Simulation summary

Q: What does DFT-PBE give for SnGe3Si2N8 [Pm, No. 6] (+1.2% (001) biaxial strain)?
A: The V/N is 12.8 Å³ per atom.

Q: What does DFT-PBEsol give for Na2LiNi3O6 [P-1, No. 2] ((010) in-plane biaxial strain of -4.5%, no out-of-plane cell relaxation)?
A: The density of states within about 0.4 eV of the Fermi energy is 0.356 states/eV per atom, the spin polarization near EF is 78.78 %, the maximum site-projected spin moment is 0.744 μ_B, the E_strained − E_unstrained is 40.23 meV/atom and the avg. in-plane stress (+ = tension) is -17.15 GPa.

Q: What does SevenNet-0 (machine-learned potential) give for SnHfO3 [I4/m, No. 87] (remark: without LO-TO splitting)?
A: The top zone-centre optical mode is 745 cm⁻¹.

Task: estimate the vdW-DF-cx result for h-BN [P6_3/mmc, No. 194] ([1-100] axis strained by +2%, remaining dimensions unchanged).
Answer: conduction-band effective mass 0.46 mₑ

Q: What does PET-OMAD-S (machine-learned potential) give for WNb2C3 [P-3m1] (+2% biaxial strain in the (0001) plane)?
A: The E_strained − E_unstrained is 9.747 meV/atom and the avg. in-plane stress (+ = tension) is 7.475 GPa.

Q: What does PET-OMat-S (machine-learned potential) give for tetragonal ZrOS (remark: without LO-TO splitting)?
A: The top zone-centre optical mode is 542 cm⁻¹.

Q: What does rev-vdW-DF2 give for WMo3Se4Te4 [P-6m2, No. 187] (+2% (0001) biaxial strain) (remark: doubtful)?
A: The E_strained − E_unstrained is 9.383 meV/atom.

Task: estimate the DFT-PBE result for a sheet of Sn4Se3STe4 (+1% biaxial strain in its plane).
Answer: mean nearest-neighbour (NN) spacing 2.801 Å, thickness between the outermost atoms 3.394 Å, shortest Sn–X distance (X in the first shell) 2.676 Å and distance from Sn to its farthest first-shell neighbor 2.959 Å

Task: estimate the DFT-PBEsol result for TaNbP2 [Imm2] (-3% biaxial strain in the (010) plane) (remark: without LO-TO splitting).
Answer: top zone-centre optical mode 419 cm⁻¹

Q: What does DFT-PBEsol give for YLuO3 [R-3c, No. 167] (keeping the LaLuO3 lattice) (remark: doubtful)?
A: The calculated band gap is 3.31 eV.

Q: What does DFT-PBE give for SrZrPd4Si4 [P4mm]?
A: The density of states within about 0.2 eV of the Fermi energy is 0.530 states/eV per atom.

Task: estimate the revTPSS result for ZrMoN2 [P-3m1] (remark: doubtful: it includes the strain energy of another functional's geometry).
Answer: formation energy per atom -0.89 eV per atom

Q: What does DFT-PBEsol give for ordered Mg0.5Zn0.5Ag3 [P4/mmm, No. 123]?
A: The density of states within about 0.2 eV of the Fermi energy is 0.267 states/eV per atom.

Task: estimate the DFT-PBEsol result for Ba10As5ClBr4 [R-3m].
Answer: lattice parameter a 4.723 Å, c 115.6 Å, crystal density 4.692 g/cc and mean nearest-neighbour (NN) spacing 3.283 Å

Q: What does DFT-PBEsol give for CoAl2 [Cmmm]?
A: The calculated band gap is 0.00 eV.

Task: estimate the DFT-PBEsol result for In4Al4As3Sb5 [Pmm2, No. 25] (keeping the In4Ga4As3Sb5 lattice).
Answer: calculated band gap 0.24 eV

Task: estimate the PET-OMat-S (machine-learned potential) result for BaSrTi2O6 [Fm-3m, No. 225] (-1.5% [111] uniaxial strain).
Answer: E_strained − E_unstrained 2.511 meV/atom and longitudinal stress in uniaxial tension (+) or compression (−) -4.274 GPa

Task: estimate the WC result for a two-dimensional structure of PbSnNF (remark: doubtful: it relaxed to a cell whose proportions differ from the given one's by over 8%).
Answer: calculated band gap 0.00 eV

Q: What does DFT (r2SCAN) give for TaVRe2 [P2/m, No. 10] (remark: doubtful: it includes the strain energy of another functional's geometry)?
A: The formation energy per atom is -0.27 eV per atom.

Q: What does hybrid DFT (HSE06) give for a sheet of ScBCO?
A: The calculated minimum vertical band gap is 1.201 eV.

Q: What does DFT (r2SCAN) give for ordered GeSe0.25Te0.75 [C2/m, No. 12]?
A: The shortest Se–X distance (X in the first shell) is 2.865 Å and the distance from Se to its farthest first-shell neighbor is 2.877 Å.

Task: estimate the PET-OMat-S (machine-learned potential) result for InGaN2 [P3m1] (-1% biaxial strain in the (10-10) plane).
Answer: E_strained − E_unstrained 2.497 meV/atom and avg. in-plane stress (+ = tension) -2.881 GPa

Q: What does MACE-MPA-0 (machine-learned potential) give for ordered Mg0.75Zn0.25O [R-3m, No. 166] (+1% [11-20] uniaxial strain)?
A: The E_strained − E_unstrained is 0.741 meV/atom and the longitudinal stress in uniaxial tension (+) or compression (−) is 2.405 GPa.

Q: What does DFT-PBEsol give for NaLiMn4S8 [F-43m, No. 216] (under 10 GPa pressure)?
A: The density of states within about 0.4 eV of the Fermi energy is 0.432 states/eV per atom, the spin polarization near EF is -88.26 % and the maximum site-projected spin moment is 2.406 μ_B.